Simulation summary

* amorphous InGaZnO4 with a low mass density of 5.24 g cm⁻³, O atom (bonded to 1 Ga and 2 Zn; 3.83 Å from the defect) at an O vacancy holding one H (charge +1; as H on metal; the missing O was bonded to 2 In, 1 Ga and 1 Zn; nearest metals Ga at 1.8 Å, Zn at 2.0 Å, In at 2.5 Å, In at 3.1 Å and In at 3.7 Å): r2SCAN meta-GGA (remark: such values missed their lab check; a learned potential made the glass) ¹⁷O quadrupole coupling constant (C_Q) 4.85 MHz, quadrupolar asymmetry 0.35